Relaxed structures from a DFT study of interstitial O near the interface of amorphous Al2O3 on amorphous InGa3Zn2O8

They can include metastable forms and reference structures, such as a clean host or a free molecule. Learned potentials proposed many of the starting structures, and made any amorphous part.

A periodic cell (Al104Ga60In20O317Zn40), relaxed in HSE06:
541
Lattice="11 11 0 -11 11 0 0 0 25.3497" pbc="T T T"
Ga -2.625 3.937 0.222
O -3.134 9.371 0.221
O 7.862 9.359 0.233
Ga -2.64 14.937 0.223
O 0.279 9.913 0.278
O 0.278 20.904 0.285
In 2.529 3.901 0.402
In 2.531 14.897 0.395
O -5.376 7.195 0.721
O 5.6 7.194 0.699
Zn -3.468 11.313 0.693
Zn 7.524 11.3 0.69
Zn -7.409 11.687 0.671
Zn 3.594 11.679 0.664
Ga -1.416 9.092 0.916
Ga -5.463 16.243 0.948
Ga 5.543 16.241 0.937
Ga -1.42 20.085 0.935
Ga 3.444 7.34 0.977
Ga 3.433 18.331 0.98
O -2.045 5.49 1.141
O 3.681 5.47 1.121
O -2.061 16.491 1.147
O 3.686 16.466 1.113
In -0.018 6.197 1.226
O 1.516 7.727 1.173
O -5.212 14.193 1.194
O 5.79 14.18 1.197
In -0.03 17.192 1.238
O 1.509 18.715 1.182
O -2.022 2.857 1.602
O -2.02 13.86 1.596
O 0.342 1 1.736
Zn -0.075 2.886 1.652
O -7.723 10.132 1.746
O 3.284 10.124 1.742
O 0.344 12.003 1.741
O -8.028 13.309 1.669
O 2.972 13.305 1.664
Zn -0.072 13.888 1.66
Zn -9.562 9.693 1.893
Zn 1.441 9.697 1.886
O -2.022 10.547 2.137
O 8.977 10.54 2.148
O 6.272 11.34 2.185
O -4.722 11.358 2.188
O 0.745 4.485 2.329
O -1.128 7.802 2.309
O 0.729 15.491 2.348
O -1.127 18.798 2.339
Ga -4.958 13.102 2.61
Ga 6.038 13.084 2.608
O -7.07 7.821 2.739
O -5.014 5.505 2.774
Zn -2.692 6.41 2.764
O 3.929 7.821 2.754
O -5.019 16.518 2.784
Zn -2.701 17.415 2.77
O -3.75 7.998 3.098
O 7.24 7.999 3.104
Ga -0.715 11.39 3.13
Ga 10.291 11.387 3.128
Zn -2.336 3.655 3.283
Ga -5.387 7.284 3.29
Ga 5.606 7.291 3.329
Zn -2.319 14.675 3.274
Ga 2.82 13.013 3.444
Ga -7.153 9.89 3.454
Ga 3.85 9.875 3.454
In -3.716 10.006 3.457
In 7.281 10.005 3.469
Ga -8.182 13.023 3.451
O 0.37 9.845 3.584
O 0.372 20.842 3.597
O 0.943 6.734 3.871
Ga -0.294 8.085 3.941
O 7.271 13.413 3.941
O -6.353 13.546 3.85
O -3.722 13.451 3.932
O 4.647 13.527 3.852
Zn -6.235 15.581 3.904
Zn 4.771 15.562 3.886
O 0.951 17.736 3.905
Ga -0.288 19.084 3.972
Ga 1.254 4.824 4.065
O -8.137 11.366 4.141
O 2.867 11.356 4.133
Ga 1.259 15.827 4.079
O -1.005 1.817 4.293
O -2.326 5.227 4.299
Zn 2.792 7.139 4.293
O -1.003 12.835 4.287
O -2.313 16.239 4.307
Zn 2.813 18.136 4.276
O 5.415 9.749 4.394
O -5.582 9.761 4.38
O 1.752 2.962 4.566
O 1.758 13.954 4.564
O 3.093 5.214 4.661
O 3.104 16.206 4.653
O -2.392 10.674 4.943
O -8.046 8.918 5
O 2.951 8.916 5.016
O 8.602 10.649 4.968
O -5.873 7.211 5.118
Zn -9.4 10.335 5.12
Zn 1.596 10.341 5.11
O 5.133 7.209 5.154
Ga -2.709 12.516 5.206
Ga 8.297 12.494 5.219
O -1 8.009 5.597
Ga 5.471 13.434 5.558
Ga -5.542 13.452 5.558
O 5.888 15.239 5.602
O -5.105 15.253 5.62
O -0.95 19.02 5.656
O 0.505 4.701 5.801
O 0.524 15.692 5.821
Zn -0.326 2.921 5.865
Ga -6.387 8.842 5.944
Zn -0.313 13.909 5.866
Ga 4.6 8.835 5.969
O 6.636 12.147 6.14
O -4.376 12.154 6.1
In -3.219 4.971 6.197
In -3.199 15.969 6.204
Zn 4.802 5.85 6.423
Zn 4.784 16.847 6.377
O -2.265 2.845 6.492
In 2.417 3.872 6.508
O -2.261 13.846 6.505
In 2.438 14.831 6.499
Zn -0.28 6.34 6.565
Zn -0.243 17.324 6.606
In 9.097 9.549 6.716
In -1.905 9.561 6.681
O 0.573 10.285 6.687
O -6.982 13.438 6.723
O 4.041 13.416 6.738
O 0.605 21.286 6.72
O -6.479 10.433 6.973
O 4.529 10.415 7.001
O -3.931 9.165 7.212
O 7.085 9.15 7.255
O 0.933 2.49 7.449
O 1.331 7.049 7.428
Ga -4.708 10.812 7.359
Ga 6.296 10.794 7.392
O 0.954 13.466 7.441
O -1.83 5.704 7.454
O -1.817 16.712 7.463
O 1.309 18.051 7.546
O -4.716 5.99 7.621
O 3.614 5.077 7.732
O -6.79 8.034 7.74
O 3.62 16.059 7.71
O -4.69 16.985 7.661
O 4.219 8.021 7.783
Ga 0.855 8.735 7.754
Zn -9.52 11.629 7.757
Zn 1.464 11.58 7.784
Ga 0.856 19.755 7.814
O -2.155 11.237 8.087
O 8.84 11.245 8.08
O -0.905 8.758 8.381
Ga -6.588 12.91 8.429
Ga 4.42 12.894 8.454
In -2.972 13.208 8.489
In 8.008 13.192 8.465
O -0.891 19.872 8.508
Ga -7.149 9.765 8.64
Zn 2.862 6.691 8.666
In -4.854 7.8 8.743
Ga 3.847 9.753 8.676
O 6.099 12.135 8.716
O -4.903 12.161 8.674
Zn 2.894 17.678 8.699
In 6.18 7.795 8.796
O 2.02 9.488 8.915
O -7.878 11.721 8.871
O 3.128 11.707 8.888
Ga 5.4 15.805 8.908
O -3.923 3.962 9.035
O -8.947 9.466 8.965
Ga -5.542 15.81 8.959
O -3.868 14.98 9.107
Ga 0.342 2.733 9.227
Zn -2.254 5.094 9.217
Ga 0.371 13.74 9.206
Zn -2.224 16.162 9.245
O -1.389 3.189 9.516
O -1.344 14.227 9.534
O -5.542 9.681 9.616
O 5.467 9.664 9.643
O -6.525 14.282 9.642
O 0.244 0.861 9.69
O 0.243 11.861 9.662
O 4.449 14.272 9.66
O 1.603 3.934 9.839
Ga -1.547 7.848 9.815
Ga 9.585 10.917 9.779
Ga -1.438 10.964 9.809
O -6.2 6.275 9.909
O -3.255 7.222 9.913
O 1.589 14.94 9.875
O 4.899 6.279 9.974
O -3.184 18.247 9.966
Ga -1.476 18.899 9.954
O -0.928 6.211 10.306
Zn -9.084 11.037 10.361
Zn 1.907 11.046 10.373
O -0.855 17.238 10.359
Zn -4.738 11.247 10.537
O -2.823 12.04 10.532
O 2.153 6.885 10.611
Zn 6.262 11.22 10.583
O 8.198 11.972 10.568
Ga 3.078 3.333 10.832
O 2.231 17.867 10.763
O -1.276 9.416 10.888
Ga 3.053 14.299 10.856
O -1.212 20.473 11.011
In 0.734 5.404 11.135
O 2.979 9.796 11.334
In 0.756 16.377 11.265
O -8.052 9.812 11.383
O -8.579 12.753 11.537
O 2.397 12.718 11.557
In -1.83 13.643 11.628
In -1.895 2.561 11.66
Zn -3.307 6.25 11.693
Ga 4.255 17.386 11.695
Ga 4.432 6.363 11.76
Zn -3.178 17.317 11.782
Ga 2.209 8.267 11.868
O -0.063 3.524 11.967
O 3.588 4.647 12.037
O -5.723 12.05 12.023
Ga 2.175 19.31 11.981
O -2.831 4.427 12.137
O 5.292 12.008 12.086
O 0.005 14.535 12.129
O 3.494 15.639 12.061
O -2.76 15.473 12.189
O -5.057 6.886 12.35
O 6.063 6.933 12.419
Zn -7.333 11.158 12.553
Zn 3.631 11.153 12.561
O -0.768 11.997 12.607
Ga -1.194 8.933 12.695
O -0.708 1.086 12.844
Ga 1.075 1.537 12.838
Ga 0.996 12.489 12.847
O -2.609 7.767 12.867
O 0.599 8.242 12.896
Ga -1.161 20.116 12.871
O 3.479 7.452 12.983
O 3.467 18.493 13.044
O -2.518 18.864 12.973
O 0.597 19.321 13.031
O 0.684 5.589 13.245
Ga 6.177 12.841 13.425
Ga -4.874 12.894 13.367
O 0.611 16.645 13.361
Ga -4.353 8.208 13.468
O 1.923 11.014 13.527
O -3.024 13.046 13.501
Ga 6.732 8.267 13.553
O -9.025 11.078 13.558
O 8.024 13.102 13.623
Al 0.051 4.031 13.677
O -4.52 10.008 13.731
O -4.98 14.693 13.707
O 5.991 14.652 13.697
Al -3.185 4.077 13.834
Zn 4.129 4.175 13.786
O 6.573 10.059 13.805
Zn 4.154 15.192 13.779
Al 0.165 15.036 13.906
Al -3.138 15.069 13.863
O 1.287 2.849 14.075
O 1.303 13.707 14.135
Al 0.735 7.011 14.213
O -1.381 9.895 14.233
Ga -1.795 11.754 14.27
Al 0.687 18.07 14.333
O 9.719 10.039 14.455
O -1.454 4.038 14.591
Ga 9.446 11.955 14.598
O -1.448 14.83 14.657
O -3.508 5.597 14.79
Al 3.742 7.505 14.834
O -3.44 16.599 14.81
Al -7.255 7.53 14.86
O 4.237 5.72 15.041
O -5.203 7.62 15.095
O 5.801 7.617 15.098
O -7.594 9.333 15.129
O 3.348 9.303 15.098
O -5.555 12.367 15.062
O 5.539 12.371 15.144
O 4.207 16.731 15.052
O 2.096 6.775 15.25
O -0.684 7.241 15.186
Al -8.959 10.497 15.193
Al 1.961 10.5 15.187
Al -4.623 10.831 15.261
Al 6.496 10.854 15.348
O 2.094 17.854 15.311
O -0.682 18.309 15.383
O 3.314 3.453 15.5
O -0.375 11.927 15.476
O 3.345 14.46 15.536
Al -5.11 5.811 15.648
Al -5.079 16.791 15.621
Al -2.217 6.478 15.712
Al -1.02 8.967 15.731
O -3.032 11.372 15.807
Al -2.258 17.557 15.81
O -0.442 1.921 15.894
Al 1.46 2.529 15.855
Al 2.566 5.134 15.896
O 8.091 11.385 15.931
Al 1.68 13.587 15.895
O 0.881 15.349 15.862
Al 2.559 16.191 15.892
O 0.674 9.552 16.038
Al -1.032 20.033 15.973
O 0.873 4.291 16.116
O -2.653 8.22 16.094
O 8.272 8.281 16.122
O -8.679 11.992 16.066
O 2.382 11.963 16.085
O 0.702 20.684 16.062
Al -6.19 13.712 16.159
Al 4.851 13.709 16.197
Al -1.115 3.59 16.4
O -0.153 13.011 16.36
O -5.238 9.802 16.52
O 5.743 9.819 16.527
Al -1.106 14.65 16.454
O -5.112 15.117 16.481
O 5.864 15.151 16.502
Al -4.332 8.242 16.727
Al 4.074 9.375 16.724
Al 6.589 8.235 16.756
Al -6.896 9.362 16.779
O -1.946 5.196 16.924
O -1.937 16.21 16.949
O -2.834 2.885 16.955
O -6.91 7.65 17.024
O 4.122 7.658 17.002
O -2.778 13.865 16.963
O -4.234 6.404 17.17
O -4.213 17.385 17.158
Al -3.603 4.433 17.367
Al -2.948 12.174 17.406
Al -3.595 15.4 17.374
Al 8.063 12.229 17.493
O 2.711 5.324 17.632
O 2.662 16.335 17.636
O -8.055 10.227 17.651
O 2.924 10.178 17.661
O 4.431 12.942 17.684
O -6.597 12.964 17.658
O 1.628 2.557 17.821
Al 1.158 9.602 17.804
O 1.761 13.651 17.831
Al 1.196 20.651 17.793
Al 2.79 12.021 17.949
Al -8.231 12.056 17.932
O -0.725 20.141 18.121
O -0.611 3.483 18.227
Al 2.973 6.993 18.165
O -0.537 14.538 18.238
Al 2.936 18 18.181
Al 1.258 4.37 18.255
O 1.509 7.943 18.256
O -0.651 9.128 18.279
O -4.368 11.626 18.313
O 6.645 11.616 18.341
O 1.49 18.995 18.266
O -1.549 11.812 18.433
Al 0.04 12.823 18.442
Al 1.316 15.366 18.413
O 6.905 8.537 18.481
O -4.054 8.562 18.456
O 9.46 11.842 18.503
Al 0.02 1.833 18.578
O 0.203 5.755 18.599
O -10.022 11.226 18.618
O 1.006 11.251 18.563
O 0.237 16.771 18.63
Al -3.652 6.859 18.932
Al -3.651 17.846 18.937
Al -1.438 5.079 18.979
Al -0.154 7.46 18.996
Al -1.42 16.096 18.986
Al -0.149 18.47 18.983
O -3.4 4.797 19.085
O -1.916 6.873 19.108
O -3.382 15.796 19.084
O -1.906 17.893 19.087
Al -5.755 12.571 19.202
Al 5.249 12.552 19.233
Al -4.521 10.084 19.38
Al 6.475 10.074 19.41
Al -1.446 10.292 19.372
Al 9.562 10.277 19.358
O -6.178 9.373 19.644
O 4.817 9.375 19.665
O 3.518 11.922 19.686
O -7.49 11.956 19.665
O 3.588 6.816 19.788
O 3.554 17.822 19.802
O 1.964 4.279 20.047
O 6.071 6.448 20.099
O -4.942 6.465 20.089
O -4.93 13.925 20.126
O 6.056 13.935 20.14
O 1.986 15.292 20.125
O -2.948 10.101 20.23
O 8.071 10.067 20.226
O 0.577 12.941 20.204
O 0.564 1.91 20.286
Al -9.922 11.165 20.501
Al 1.062 11.201 20.467
Al -4.76 15.709 20.531
Al 6.243 15.723 20.524
Al 5.012 7.845 20.639
Al -5.993 7.857 20.642
O -8.794 9.767 20.61
O 2.148 9.761 20.589
O -5.182 11.481 20.614
O 5.862 11.485 20.639
O -1.121 4.71 20.698
O 0.272 7.502 20.716
Al 3.831 10.44 20.688
Al -7.116 10.495 20.673
O -1.123 15.737 20.703
O 0.284 18.519 20.704
Al 3.035 5.504 20.803
O -0.493 10.417 20.811
O -0.466 21.337 20.792
Al 3.045 16.531 20.867
Al 1.411 3.071 21.23
Al 1.395 14.04 21.251
O 4.46 4.602 21.379
O 4.476 15.628 21.411
Al 1.808 8.168 21.54
Al -4.329 12.83 21.478
Al 6.679 12.85 21.48
Al 0.153 5.829 21.55
O -4.657 8.612 21.615
O 6.349 8.604 21.608
Al 0.147 16.846 21.559
Al 1.825 19.174 21.552
O 1.917 6.273 21.926
O -7.309 8.22 21.892
O 3.68 8.262 21.873
Al -3.293 9.591 21.891
Al 7.711 9.581 21.894
O -3.724 4.897 22.036
O -2.657 13.365 21.977
O 8.348 13.361 21.985
O -3.724 15.89 22.038
O 1.897 17.282 21.965
Al -2.041 4.234 22.157
O -8.225 13.456 22.244
Al -2.039 15.227 22.157
O -9.901 11.403 22.294
O 1.106 11.458 22.266
O 2.786 13.471 22.254
O 0.536 4.016 22.399
O 0.505 14.991 22.404
O 4.007 10.95 22.475
O -6.986 10.953 22.48
Al -0.277 10.219 22.599
Al -6.779 14.392 22.649
Al -0.282 21.185 22.606
O -1.806 9.078 22.72
Al 4.235 14.397 22.658
O -1.807 20.062 22.728
O -1.117 6.041 22.783
O -3.799 11.12 22.847
O -5.288 13.461 22.839
O 5.721 13.46 22.849
O -1.115 17.042 22.799
O 7.216 11.098 22.867
O 0.912 8.869 23.041
Al -8.426 11.835 23.042
Al 2.58 11.847 23.038
O 0.907 19.84 23.053
Al -4.342 5.786 23.445
O -5.908 6.421 23.449
O 5.083 6.426 23.395
Al -4.353 16.787 23.438
Al -1.663 7.492 23.539
Al -6.701 7.939 23.49
Al 4.29 7.943 23.469
Al -5.527 10.825 23.517
Al 5.475 10.823 23.503
Al -2.468 12.383 23.464
Al 8.53 12.364 23.467
Al -1.671 18.484 23.559
O -1.667 3.78 23.943
O -0.966 11.501 23.88
O 10.031 11.483 23.883
O -1.677 14.774 23.948
O -3.333 7.127 24.031
O -3.345 18.123 24.035
Al 0.097 3.983 24.064
O -5.533 9.168 24.149
O 5.463 9.166 24.137
Al 0.087 14.982 24.073
O -6.891 14.491 24.409
O 4.12 14.49 24.417
O -8.034 8.041 24.643
O 2.965 8.039 24.63
O -8.842 11.566 24.696
O 2.156 11.567 24.689
O -4.297 4.597 24.83
Al 1.134 8.413 24.777
Al -5.236 13.603 24.761
Al 5.773 13.593 24.767
O -4.311 15.602 24.825
Al 1.129 19.401 24.789
O -5.823 11.874 24.901
O 5.179 11.866 24.895
O -3.418 12.922 24.866
O 7.588 12.914 24.87
O 0.978 5.162 25.01
O -0.649 7.722 24.98
O 0.971 16.161 25.018
O -0.661 18.716 25.001
O 0.567 2.606 25.066
Al -4.343 8.2 25.055
Al 6.646 8.203 25.052
O 0.571 13.61 25.074
Al 0.447 0.761 25.219
Al 0.449 11.768 25.224
